DFT results

Compound & Space group & Functional & Refractive index along the a axis at 589 nm & Refractive index at 589 nm for light polarized along b & Index of refraction along c at a wavelength of 589 nm \\
\hline
orthorhombic indium tin fluoride (InSnF$_{3}$) & Cmcm & r2SCAN+rVV10 shifted to the HSE06 gap & 2.16 & 2.16 & 2.59 \\